DFT results

Experiment gives La2W2O9 (P-1) a formation enthalpy of -2.955 eV/atom. Within LDA, La$_{2}$W$_{2}$O$_{9}$ in P$\bar{1}$ (remark: doubtful: it includes the strain energy of another functional's geometry) is found to have a ΔE$_{f}$ of -3.1 eV atom⁻¹.